amorphous InGaZnO4 of low density (5.24 g/cm³), O atom (bonded to 1 In and 2 Ga; 3.83 Å from the defect) at interstitial H (charge -1; as H on metal; nearest metals In at 1.8 Å, In at 2.9 Å, Zn at 3.3 Å, In at 3.4 Å and Zn at 3.5 Å) by r2SCAN (remark: not checked against measurements; a learned potential made the glass; usually not the lowest form at this charge; without the cell's charged background, about 0.2 eV higher per unit of positive charge; with the core hole its sign may differ) → initial-state O 1s binding-energy shift (relative to its element's mean in the defect-free film) -0.39 eV, initial-state O 1s binding-energy shift (relative to the same atom without the defect) 0.00 eV